{"compound": "alpha-quartz SiO2", "space_group": "P3221", "system": "vacancy on the O sublattice neighboring P at the Si position, spin state with total moment 0 μB for defect charge +1 and 1 μB for defect charge 0, metastable form of the defect at charge 0", "method": "HSE06 + one-dimensional multiphonon theory", "remark": "from an extrapolated curve; such values missed their lab check badly, and real capture can be far faster", "direct multiphonon capture cross-section at 300 K (electron capture at charge +1) [cm²]": 3.6e-14, "direct multiphonon capture cross-section at 150 K (electron capture at charge +1) [cm²]": 8.7e-14, "direct multiphonon capture cross-section at 450 K (electron capture at charge +1) [cm²]": 2.1e-14, "direct multiphonon capture coefficient at 300 K (electron capture at charge +1) [cm³/s]": 6.1e-07, "activation energy of the capture cross-section near 300 K (electron capture at charge +1) [eV]": -0.03}
{"compound": "amorphous In-Ga-Zn oxide (In:Ga:Zn = 3:1:1)", "system": "H atom (neighbours In at 1.84 Å (which has 5 O), In at 1.96 Å (4 O); nearest O at 2.79 and 2.80 Å) at an O vacancy holding one H (charge 0; as H on metal; the missing O was bonded to 3 In; nearest metals In at 2.0 Å, In at 2.1 Å, In at 2.1 Å, Ga at 3.5 Å and In at 3.8 Å)", "method": "LAK on r²SCAN geometries", "remark": "a learned potential made the glass; it may ionize in a larger cell; this form is never the stable one in HSE06", "net s spin on the atom (in its PAW sphere) [electrons]": 0.026}
{"compound": "Co(C2H4)Cl adsorbed on Al/Co-terminated CoAl(110)", "method": "RPBE//rev-vdW-DF2", "remark": "the same calculation in rev-vdW-DF2 missed its lab check", "formation energy (against Co(s), CH4(g), HCl(g) and H2(g)) [eV]": 2.11}
{"compound": "clean Cu(111)", "system": "dicarbonyl(cyclopentadienyl)(ethyl)ruthenium adsorbed, surface cell area 0.88 nm²", "method": "RPBE//r²SCAN+rVV10", "remark": "not checked against measurements", "molecular adsorption energy (negative if bound) [eV]": 0.47}
{"compound": "reaction Ni(acac)2* → Ni(acac)* + acac* on Al/Ni-terminated NiAl(110) precovered with 1.8 acac per nm²", "system": "1.64 nm² cell, acac: acetylacetonate", "method": "optB88-vdW//rev-vdW-DF2", "remark": "the same calculation in rev-vdW-DF2 missed its lab check on clean surfaces' barriers; DFT didn't follow the whole path; the clean surface's value is doubtful; it binds differently on the clean surface", "energy of the transition state less that on the clean surface, both relative to the gas [eV]": 0.22}
{"compound": "zinc blende AlN doped with 25% In on the cation sites", "system": "unstressed, disorder represented by a single Al36In12N48 quasirandom cell", "method": "LDA", "remark": "not checked against measurements", "energy relative to the wurtzite phase [meV per formula unit]": 30.8}
{"compound": "amorphous Ga-Zn-O with Ga:Zn = 1:1", "system": "O atom (bonded to 2 Ga and 1 Zn at 1.86 to 1.98 Å), quenched sample no. 1, free of defects", "method": "r²SCAN with semicore states", "remark": "such values missed their lab check; a learned potential made the glass", "quadrupole coupling C_Q of ¹⁷O [MHz]": 5.07}
{"compound": "interstitial hydrogen in amorphous indium gallium zinc oxide (In:Ga:Zn = 2:3:1)", "system": "total charge +1, hydroxyl with metal–O distances 1.91 Å (Ga), 2.26 Å (In), 2.44 Å (Zn), H lying 1.8 Å from the nearest other O", "method": "r²SCAN", "remark": "a learned potential made the glass; this method's wavenumbers just missed their lab check", "harmonic O-H stretch wavenumber [cm-1]": 3366, "O-H bond length [Å]": 0.982, "Bader charge of H [e]": 0.61}
{"compound": "vacancy-compensated Be-doped HfO2 in the antipolar Pbca structure, 9.38% Be on cation sites, 4.69% V_O on O sites", "system": "unstressed, disorder represented by a single Hf29Be3O61 quasirandom cell", "method": "LDA", "remark": "not checked against measurements", "shortest edge of the pseudocubic cell [Å]": 4.952, "middle edge of the pseudocubic cell [Å]": 5.014, "longest edge of the pseudocubic cell [Å]": 5.148}
{"compound": "the gas-phase reaction Ru(C2H5)Cp(CO)2 + Si(NH2)4 → Ru(NHSi(NH2)3)(C2H5)(CO)2 + CpH", "system": "second reactant: a molecular model of an amino group; surface modeled: silicon nitride", "method": "ωB97X-D3(BJ) (ωB97X-V for some structures)", "remark": "the new group bends back onto the metal, which a surface may not allow", "reaction entropy at 298 K and 1 bar [J/(mol K)]": 9.9, "zero-point contribution to the reaction enthalpy [kJ/mol]": -3.6}
{"compound": "monoclinic Al7GaN8", "space_group": "Cm", "system": "C at the N position, ordered alloy, substitution at a 2a site surrounded by 3 aluminum and 1 gallium atoms, on average 1.91 Å away", "method": "r²SCAN", "remark": "this charge state isn't settled", "distance from the C atom to its nearest neighbour, N (charge +5) [Å]": 1.21, "displacement of the C atom from the lattice site (charge +5) [Å]": 1.88, "distance from the C atom to its nearest neighbour, Al (charge +2) [Å]": 2.06, "displacement of the C atom from the lattice site (charge +2) [Å]": 0.03, "distance from the C atom to its nearest neighbour, Al (charge +1) [Å]": 1.96, "displacement of the C atom from the lattice site (charge +1) [Å]": 0.05}
{"compound": "V_O near the Al2O3/4H-SiC(0001) interface", "system": "Al2O3/4H-SiC interface #1 (Si-face, (0001)), 3.4 Å on the amorphous Al2O3 side, bonded to 3 Al", "method": "r²SCAN", "remark": "one site in one model; includes a wider rearrangement of the stack; not converged with the cell's size; a lower structure may be missing; the same calculation in HSE06 missed its lab check", "transition level above valence band of 4H-SiC (+2/0) [eV]": 1.70}